First-principles data

transition-state theory on HSE06-D3(BJ)//r2SCAN+rVV10 run on amorphous Si3N4, surface groups: 4.3 NH2/nm² + 4.3 NH/nm², reaction [C5H7O2]* + Hf(NEtMe)4 → NEtMe* + [C5H7O2]Hf(NEtMe)3 (Hf(NEtMe)4 = tetrakis(ethylmethylamido)hafnium) at a full inhibitor layer of acetylacetone (enol) (bound by Hacac + NH2* → C5H7O2* + NH3; 3.4 per nm²), less one molecule per cell,, lateral cell area 1.16 nm², under 10 Pa of gas (remark: not checked against measurements; crowded by its periodic images; from a constrained structure, not a true saddle; its edge-sharing tetrahedra may be unusually reactive; one patch of a glass that a learned potential made; the final products' energy is unknown; the slab has a lower form; with estimated vibrations) finished: log10 of the net rate per site in s⁻¹ at 150 °C, for this reaction in the absence of competing ones = -43.6, log10 of the net rate per site in s⁻¹ at 250 °C, for this reaction in the absence of competing ones = -36.2, log10 of the net rate per site in s⁻¹ at 350 °C, for this reaction in the absence of competing ones = -31.2
transition-state theory on HSE06-D3(BJ)//r2SCAN+rVV10 run on OH-terminated amorphous Al2O3 (7.2 OH nm⁻²), reaction [C6H6N]* + Ru(EtCp)2 → EtCp* + [C6H6N]Ru(EtCp) (Ru(EtCp)2 = bis(ethylcyclopentadienyl)ruthenium) at a full inhibitor layer of aniline (bound by aniline + OH* → C6H6N* + H2O; 4.5 per nm²), lateral cell area 1.11 nm², under 10 Pa of gas (remark: not checked against measurements; a surface atom is drawn up, over an unknown barrier; an inhibitor lifts off the surface, over an unknown barrier; from a constrained structure, not a true saddle; one patch of a glass that a learned potential made; the final products' energy is unknown; the slab has a lower form; with estimated vibrations) finished: log10 of the net rate per site in s⁻¹ at 150 °C, for this reaction in the absence of competing ones = -68.6, log10 of the net rate per site in s⁻¹ at 250 °C, for this reaction in the absence of competing ones = -56.0, log10 of the net rate per site in s⁻¹ at 350 °C, for this reaction in the absence of competing ones = -47.4